DFT results

| Formula | Space group | System | Theory | Remark | Result | observed |
|---|---|---|---|---|---|---|
| CoNi$_{3}$Si$_{8}$ | Pmmm, #47 | - | DFT (PBEsol) | - | atomic volume 12.8 Å^3/atom | - |
| Ga3PAs2 | Imm2 | (100) surface, 4.0 Å film | PBE0@PBE | - | valence band maximum below the vacuum level 6.15 eV | - |
| AlO$_{3}$Sc | R3c, #161 | $\mathrm{In_{Al}}$, substituted fraction x = 1/8 | DFT (PBEsol) | - | lattice parameter a 5.109 angstrom; c lattice constant 13.43 angstrom; ⟨d⟩ from the doped site to its 6 NNs 2.122 angstrom; atomic volume change ΔΩ/Ω$_{0}$ 3.758 % | - |
| AgAlCu | Imm2, #44 | (100) surface, 7.6 Å slab | r2SCAN meta-GGA | - | specific surface energy 1.42 J/m2 | - |
| GaAl2N3 | P-3m1 | (11-20) surface, 4.4 Å film | r2SCAN meta-GGA | - | specific surface energy 3.28 J/m2 | - |
| body-centered cubic Nb | - | (110) surface, 9.3 Å slab | SevenNet-0 (machine-learned potential) | - | specific surface energy 2.41 J/m2 | Nb (Im-3m): mean surface energy 2.1 J/m² (high temperature, near melting point) |
| Cd$_{3}$MgO$_{4}$ | Cm, #8 | (010) surface, 8.9 Å slab | r2SCAN meta-GGA | doubtful: it includes the strain energy of another functional's geometry | specific surface energy 0.97 J/m2 | - |
| Br$_{4}$Pa | I4$_{1}$/amd, #141 | (101) surface, 5.9 Å slab | HSEsol | - | largest local spin magnetic moment μ$_{spin}$ 0.914 μB | - |
| In$_{3}$P$_{2}$Sb | I$\bar{4}$m2, #119 | (100) surface, 10.8 Å slab | HSE06 hybrid DFT | - | electron affinity χ 3.82 eV | - |
| D019 Mg$_{3}$Sn | - | (0001) surface, 10.4 Å slab | DFT (PBEsol) | - | work function Φ 3.70 eV | - |
| Ba$_{3}$Bi$_{2}$Na$_{3}$P | P$\bar{6}$, #174 | - | SevenNet-l3i5 (machine-learned potential) | - | atomic volume 34.7 Å^3/atom | - |
| NaBi | P4/mmm | (110) surface, 7.2 Å film | r2SCAN+rVV10 | - | near-Fermi-level density of states (DOS, window half-width ≈ 0.2 eV) 0.892 states/eV per atom | - |